First-principles data

With BLYP, we obtain for BaNa$_{2}$La [No. 123] a volume of 43.0 Å³ per atom.
Calculations on Mo$_{5}$Sn [No. 65] with r²SCAN yield a density of 10.15 g/cm³, a mean distance to the nearest neighbour of 2.725 Å, a lattice constant a of 4.469 Å, a lattice constant b of 13.49 Å, a lattice constant c of 3.247 Å and a mean distance from the Mo site to its first shell of neighbours of 2.920 Å.